Computed values

We ran rev-vdW-DF2 on CH/Rh(211) and found that its q_Bader(ads) is -0.39 e, its work function change upon adsorption at one adsorbate per 1.07 nm² is -0.09 eV and its upper end of the adsorbate's harmonic vibrational spectrum is 2894 cm-1. When an O atom (bonded to 2 Ga and 1 Zn; 3.37 Å from the defect) at interstitial H (charge -1; as H on metal; nearest metals Zn at 1.7 Å, Zn at 1.7 Å, Ga at 2.8 Å, Ga at 3.0 Å and Ga at 3.4 Å) in In-Ga-Zn oxide (amorphous, 1:3:2 metal atomic ratio) is calculated with DFT-r2SCAN (remark: not checked against measurements; a learned potential made the glass; usually not the lowest form at this charge; without the cell's charged background, about 0.2 eV higher per unit of positive charge; with the core hole its sign may differ), the O 1s binding energy shift without final-state effects, relative to the O average in the defect-free film is 0.28 eV and the O 1s binding energy shift in the initial-state approximation, relative to the same atom without the defect is 0.26 eV. We ran transition-state theory with Eckart tunneling on r2SCAN-D4//ωB97X-D3(BJ) on the gas-phase abstraction Al(CH3CH(CH3)O)(CH3)2 + OH → Al(CH3CH(CH3)O)(CH2)(CH3) + H2O (remark: in ωB97M-V at 300 °C it's limited by collisions, so only an upper bound; overstated, as the saddle lies below the reactants; the pair may be trapped as a complex) and found that its log10 k_HPL at 100 °C (k in cm³/molecule/s) is -9.2, its log10 k_HPL at 200 °C (k in cm³/molecule/s) is -9.2, its log10 k_HPL at 300 °C (k in cm³/molecule/s) is -9.1 and its log10 k_HPL at 400 °C (k in cm³/molecule/s) is -9.1. We ran r2SCAN+rVV10 on one sodium atom on a suspended hexagonal BN single layer with a four-atom nanopore centred on a missing N site, its three neighbours also missing (remark: this method missed its lab check) and found that its binding strength at the deepest site, measured from the isolated atom (positive if bound) is 4.61 eV, its energy at the penetration transition state, referenced to the free atom is -4.44 eV, its energy relative to bulk Na at its deepest site is -3.48 eV, its transition-state energy for passing through the sheet, relative to bulk Na is -3.30 eV, its energy of the most strongly bound site measured from the adatom state on the pristine sheet is -4.47 eV and its transition-state energy for passing through the sheet, relative to an adatom on the pristine sheet is -4.30 eV. We ran PBEsol on rescaled r2SCAN geometries on a free-standing 1.27 nm diameter [111] nanowire of Cu (space group Fm-3m) (69 atoms per repeat, 300 K, current along the wire) (remark: not checked against measurements) and found that its ballistic conductance Gb is 11.3 G₀, its ballistic conductance per unit cross-sectional area is 0.694 ×10¹⁵ S/m², its Sharvin conductance per unit area relative to the bulk value is 0.617 and its conductivity relative to bulk at the same constant relaxation time is 0.297. We ran PW6B95-D3(BJ)//ωB97X-D3(BJ) on gas-phase ligand exchange between RhF6 and SiH2Cl2 to form RhClF5 and SiH2ClF (remark: not checked against measurements) and found that its ΔHr(T = 298 K) is -91.1 kJ mol⁻¹. We ran ωB97M-V//r2SCAN+rVV10 on SiMe3(OH) adsorbed on fluorinated monoclinic HfO2(-111), with 18.3 F per nm² (molecular adsorbate, areal density 0.76 nm⁻²) (remark: not checked against measurements; the surface is metastable, as it has a lower form; a bond of the surface opens) and found that its E_ads (negative for stable adsorption) is -1.55 eV. We ran r2SCAN+rVV10 on wurtzite Al0.75Sc0.25N with Mg on 4.17% of the cation sites and O on 4.17% of the anion sites (stress-free, one quasi-random Al34Sc12Mg2N46O2 cell, lowest unconstrained path found for polarization reversal in 48 formula units) and found that its cell volume per cation at the saddle point is 22.76 Å^3, its (c/a)_TS is 1.528 and its calculated band gap (at the transition state) is 3.01 eV. When a substitutional Zn impurity (Zn(Ge)) in diamond-cubic Ge (space group Fd-3m, No. 227) (defect charge -2, concentration 1e20 cm⁻³, carrier-phonon scattering not included) is calculated with HSE06 (partly with r2SCAN force constants) + T-matrix and Boltzmann transport (remark: the same calculation in r2SCAN missed its lab check on dopants that give free carriers), the average inverse relaxation time for phonon-defect scattering at 0.5 THz (force-constant change ΔK only) is 0.025 ns⁻¹, the average inverse relaxation time for phonon-defect scattering at 1 THz (force-constant change ΔK only) is 0.45 ns⁻¹, the average inverse relaxation time for phonon-defect scattering at 1.5 THz (force-constant change ΔK only) is 3.5 ns⁻¹, the average inverse relaxation time for phonon-defect scattering at 2 THz (force-constant change ΔK only) is 53 ns⁻¹, the average inverse relaxation time for phonon-defect scattering at 3 THz (force-constant change ΔK only) is 40 ns⁻¹ and the average inverse relaxation time for phonon-defect scattering at 4 THz (force-constant change ΔK only) is 10 ns⁻¹. When the CF3 adsorption complex on an isolated two-dimensional MoS2 single layer (molecular adsorbate, areal density 0.72 nm⁻²) is calculated with r2SCAN+rVV10 (remark: not checked against measurements), the E_ads (negative for stable adsorption) is -0.25 eV. When the reaction Hf(NMe2)4 → Hf(NMe2)3* + NMe2* (dissociative adsorption) on bare hexagonal La2O3(0001) (1.20 nm² cell) is calculated with ωB97M-V//r2SCAN+rVV10 (remark: not checked against measurements), the pre-reaction adsorption energy, negative when bound is -2.80 eV, the energy of the product relative to the separated reactants is -1.68 eV and the reaction energy relative to the separated reactants, product at the best site found is -1.90 eV. We ran rev-vdW-DF2 on Al in place of one Ru atom 4.3 Å below the Al-terminated RuAl(100) surface (remark: this method missed its lab check on pure metals) and found that its Al-for-Ru substitution energy vs. solid aluminum and ruthenium is 0.17 eV. When the gas-phase dissociation Ta(NtBu)(NEtMe) → Ta(NtBu) + NEtMe is calculated with ωB97M-V//ωB97X-D3(BJ) (remark: not checked against measurements), the bond dissociation energy (BDE) at 0 K is 3.66 eV. We ran r2SCAN + T-matrix and Boltzmann transport on an Al-on-Ga substitution (Al(Ga)) in zinc blende GaAs (space group F-43m, No. 216) (electrically neutral, 1x10^20 defects/cc) (remark: this method missed its lab check) and found that its average inverse relaxation time for phonon-defect scattering at 0.5 THz (force-constant change ΔK only) is 0.00014 ns⁻¹, its average inverse relaxation time for phonon-defect scattering at 1 THz (force-constant change ΔK only) is 0.0037 ns⁻¹, its average inverse relaxation time for phonon-defect scattering at 1.5 THz (force-constant change ΔK only) is 0.033 ns⁻¹, its average inverse relaxation time for phonon-defect scattering at 2 THz (force-constant change ΔK only) is 0.41 ns⁻¹, its average inverse relaxation time for phonon-defect scattering at 3 THz (force-constant change ΔK only) is 1.4 ns⁻¹ and its average inverse relaxation time for phonon-defect scattering at 4 THz (force-constant change ΔK only) is 0.065 ns⁻¹. We ran PBE0-D3(BJ)/SMD//B3LYP-D4 on Si–Si bond breaking by HF attack on Si(OH)2F-SiH3 in water (cluster model for Si) (associative attack at 1 molar etchant, with 3 more water molecules included explicitly) (remark: this method missed its lab check) and found that its ΔG‡ at 25 °C (maximum rise in G from the reactants or any prior minimum) is 82.9 kJ mol⁻¹ and its log10(k_Eyring/s⁻¹) per bond at 25 °C with 1 mol/L etchant is -1.7. When the jump of one host Al atom into a neighboring Al vacancy in Al3Ir (space group P63/mmc) (2.8 Å jump with fractional vector 0.67, 0.33, -0.17, from the 2b Al site to the 4f Al site) is calculated with LAK + a wind-force scattering model (remark: the same calculation in r2SCAN missed its lab check; the lattice has imaginary phonons in one or more functionals; its sign is often wrong in transition metals; the jump passes through an intermediate minimum), the K (= Z*w·ρ, j ∥ jump direction, negative along the electron flow) is -98 micro-ohm cm. We ran r2SCAN+rVV10 on monoclinic (P21/c) Hf0.5Zr0.5O2 with Si on 6.25% of the cation sites (clamped to the polar phase's (001) plane at -1% biaxial strain, in its own lowest orientation, one quasi-random Hf15Zr15Si2O64 cell) (remark: the monoclinic phase is strongly distorted) and found that its Q_Bader(Si), mean is 3.29 e, its Q_Bader(Hf), mean is 2.72 e, its Q_Bader(Zr), mean is 2.69 e and its Q_Bader(O), mean is -1.37 e. We ran binary-encounter-Bethe (BEB) theory on Hartree-Fock orbitals with an ωB97M-V threshold on gaseous SeI4 (name: selenium tetraiodide) (remark: not checked against measurements) and found that its Maxwell-averaged electron ionisation rate coefficient ⟨σv⟩ at Te = 2 eV is 1.7e-15 m³/s, its Maxwell-averaged electron ionisation rate coefficient ⟨σv⟩ at Te = 3 eV is 1.1e-14 m³/s, its Maxwell-averaged electron ionisation rate coefficient ⟨σv⟩ at Te = 5 eV is 5.6e-14 m³/s and its Maxwell-averaged electron ionisation rate coefficient ⟨σv⟩ at Te = 10 eV is 2.3e-13 m³/s. When the removal of one surface atom as SiCl(g) on Si(100)-(2×1), with one OH and one H on each dimer, and every OH on the same side of the row, after replacing 1.7 OH per nm² by Cl (1.18 nm² cell) is calculated with r2SCAN+rVV10 (remark: not checked against measurements; an upper bound), the energy cost of removal at the easiest site found, with any ligands abstracted from the surface is 6.25 eV. When substitutional W at the Co site 0.7 Å below the Si-terminated CoSi2(111) surface is calculated with RPBE on rescaled rev-vdW-DF2 geometries (remark: the same calculation in rev-vdW-DF2 missed its lab check on pure metals; the thin clean slab is slightly more stable with its upper planes slid), the W_Co defect formation energy (μ_W from solid W, μ_Co from ferromagnetic bulk Co) is 1.96 eV and the segregation energy relative to the equivalent site 3.8 Å below the surface (negative if this site is favored) is -0.46 eV. When scission of surface-bound Ni(CO)2 into surface-bound Ni(CO) and CO on Ni(111) is calculated with rev-vdW-DF2 (remark: this method puts whole depositions too far uphill), the ΔEr (each adsorbed species calculated separately) is 0.11 eV. We ran r2SCAN-D4//ωB97X-D3(BJ) on the gas-phase dissociative electron attachment e⁻ + MeSO3H → CH2SO2OH + H⁻ (parent molecule: methanesulfonic acid) (remark: not checked against measurements) and found that its reaction threshold energy from thermochemistry at 0 K is 3.54 eV. When HexSH adsorbed on TiN(111), with a full layer of O in the places of the next N, and H on one O in three (molecular adsorbate, areal density 0.62 nm⁻²) is calculated with rev-vdW-DF2 (remark: not checked against measurements; an idealized termination), the E_ads (negative for stable adsorption) is -0.91 eV. When an O atom (bonded to 3 In and 1 Ga at 1.94 to 2.44 Å) in non-crystalline In-Ga oxide of metal composition In:Ga = 1:1 (sample 2, generated by quenching, no defect introduced) is calculated with HSE06 on r2SCAN geometries (remark: such values missed their lab check; a learned potential made the glass), the ¹⁷O NMR quadrupolar coupling parameter C_Q is 3.75 MHz. We ran optB88-vdW//rev-vdW-DF2 on NO/Mo(321) (lateral cell area: 1.11 nm²) (remark: lies above a mixture of thinner and denser layers in rev-vdW-DF2) and found that its average chemisorption or physisorption energy per adsorbate at 6.3 per nm², negative if bound is -3.51 eV and its average chemisorption or physisorption energy per adsorbate at 12.6 per nm², negative if bound is -3.07 eV. We ran LAK on r2SCAN geometries on a Ga atom (bonded to 4 O; 3.05 Å from the defect) at an O vacancy (charge +2; the missing O was bonded to 1 In, 1 Ga and 2 Zn; nearest metals In at 2.3 Å, Zn at 2.4 Å, Zn at 2.5 Å, Ga at 3.1 Å and Zn at 3.2 Å) in In-Ga-Zn oxide (amorphous, 4:1:1 metal atomic ratio) (remark: such values missed their lab check; a learned potential made the glass; includes a lasting rearrangement of the glass) and found that its C_Q (e²qQ/h) of ⁷¹Ga is 11.6 MHz. We ran DD-RSH-CAM on a Ni-on-Ta substitution (Ni(Ta)) in orthorhombic Ta3N5 (site 8f (6 × N, mean bond length 2.09 Å)) (remark: this method missed its lab check on levels) and found that its ZPL energy for electron capture by the -2 charge state is 1.42 eV, its relaxation energy for electron capture in charge state -2 is 0.72 eV, its average phonon energy for electron capture in charge state -2 is 57 meV, its lower bound on the electron–phonon coupling strength (Huang–Rhys S) for electron capture at defect charge -2 is 12.5, its classical electron capture barrier for charge state -2 is 0.17 eV and its PL band maximum ħω_max for radiative capture of a CBM electron in charge state -2 is 0.70 eV. When an In atom (bonded to 5 O; 3.55 Å from the defect) at interstitial H (charge +1; as a hydroxyl; nearest metals In at 2.6 Å, In at 2.6 Å, In at 2.7 Å, In at 2.8 Å and Zn at 3.5 Å) in In-Ga-Zn oxide (amorphous, 5:1:6 metal atomic ratio) is calculated with DFT-r2SCAN (remark: not checked against measurements; a learned potential made the glass; includes a lasting rearrangement of the glass; without the cell's charged background, about 0.2 eV higher per unit of positive charge; with the core hole its sign may differ), the In 1s binding energy shift without final-state effects, relative to the In average in the defect-free film is 0.04 eV and the In 1s binding energy shift in the initial-state approximation, relative to the same atom without the defect is -0.01 eV. When As on Si's site next to interstitial H in alpha-quartz SiO2 (space group P3221) (charge -1, spin 1/2, about C1 symmetry, nucleus: O with 1 Si at 1.58 Å and 1 As at 1.92 Å, 1.92 Å from the atom with the most spin) is calculated with PBEsol on HSE06 geometries (remark: this charge is never the stable one), the a_iso(¹⁷O) is -8.75 MHz, the anisotropic ¹⁷O hyperfine coupling constant b (A∥ = a + 2b) is -14.3 MHz and the integrated spin magnetization in the atom's Voronoi volume is 0.092 electrons. We ran ωB97M-V//ωB97X-D3(BJ) on the gas-phase dissociation SiHFClBr⁺ → SiHFCl + Br⁺ (remark: not checked against measurements) and found that its 0 K dissociation energy is 4.88 eV. When gaseous TaClBr (name: bromochlorotantalum) is calculated with binary-encounter-Bethe (BEB) theory on Hartree-Fock orbitals with an ωB97M-V threshold (remark: not checked against measurements; Hartree-Fock's electronic state may differ from DFT's; a ground state's spin is unsure), the total electron-impact ionization cross section at 50 eV is 12.5 Å², the total electron-impact ionization cross section at 70 eV is 12.7 Å², the total electron-impact ionization cross section at 100 eV is 11.9 Å², the total electron-impact ionization cross section at 200 eV is 9.02 Å², the total electron-impact ionization cross section at 500 eV is 5.12 Å² and the total electron-impact ionization cross section at 1000 eV is 3.06 Å². We ran RPBE//r2SCAN+rVV10 on the reaction Si2Cl6 → SiCl3* + SiCl3* on clean W(110) (slab cell with a surface area of 1.13 nm²) (remark: not checked against measurements) and found that its reaction energy from the separated reactants to the adsorbed products is -1.86 eV.